Calculated properties

beta-gallium(III) oxide, Ca–vacancy complex (CaGa–VGa), charge -1, spin 1/2, on the Ga site with 4 O at a mean 1.84 Å and the Ga site with 6 O at a mean 2.00 Å, about C1 symmetry, nucleus: Ga with 5 O at 1.87 to 2.05 Å, 3.85 Å from the atom with the most spin by HSE06 (remark: the isotropic part lacks core polarization) -> smallest-magnitude principal value of the ⁶⁹Ga hyperfine tensor -5.74 MHz, ⁶⁹Ga principal hyperfine coupling constant (second largest in magnitude) -7.67 MHz, ⁶⁹Ga principal hyperfine coupling constant (largest in magnitude) -7.74 MHz
gallium nitride, Fe–Be complex (Fe(Ga)–Be(i)), charge +1, spin 2, about Cs symmetry, nucleus: Ga with 4 N at 1.94 to 1.95 Å, 2.9 Å from the atom with the most spin by HSE06 (remark: the isotropic part lacks core polarization) -> smallest-magnitude principal value of the ⁶⁹Ga hyperfine tensor 5.89 MHz, ⁶⁹Ga principal hyperfine coupling constant (second largest in magnitude) 7.13 MHz, ⁶⁹Ga principal hyperfine coupling constant (largest in magnitude) 9.07 MHz
gallium arsenide, O–Te complex (OAs–TeAs), charge +1, spin 1/2, about C1 symmetry, nucleus: Ga with 4 As at 2.45 Å, 4.05 Å from the atom with the most spin, the lower in isotropic coupling's size of 2 such by HSE06 (remark: this charge is never the stable one; the isotropic part lacks core polarization) -> smallest-magnitude principal value of the ⁶⁹Ga hyperfine tensor 114 MHz, ⁶⁹Ga principal hyperfine coupling constant (second largest in magnitude) 116 MHz, ⁶⁹Ga principal hyperfine coupling constant (largest in magnitude) 131 MHz
gallium phosphide, S–vacancy complex (SP–VGa), charge -1, spin 1/2, about Cs symmetry, nucleus: Ga with 4 P at 2.33 to 2.38 Å, 2.33 Å from the atom with the most spin, mean of 2 alike by HSE06 (remark: the isotropic part lacks core polarization) -> smallest-magnitude principal value of the ⁶⁹Ga hyperfine tensor -37.1 MHz, ⁶⁹Ga principal hyperfine coupling constant (second largest in magnitude) -40.6 MHz, ⁶⁹Ga principal hyperfine coupling constant (largest in magnitude) -42.3 MHz